Calculated properties

Within PBEsol on HSE06 geometries, the C–Cu complex (C_O–Cu_i) in α-quartz O2Si (P3221) (charge +1, spin 1, about C1 symmetry, nucleus: O with 2 Si at 1.64 to 1.68 Å and 1 Cu at 2.05 Å, 2.6 Å from the atom with the most spin) (remark: the ground state is unsure; the sign means little, as η is near 1) is found to have a ¹⁷O NQCC of 4.36 MHz.